{"compound": "RuH3", "space_group": "R-3c, rhombohedral", "method": "DFT-PBE", "density of states within about 0.4 eV of the Fermi level [states/eV per atom]": 0.478, "spin polarisation near the Fermi level [%]": -13.16, "largest spin moment on one atom [μB]": 0.326}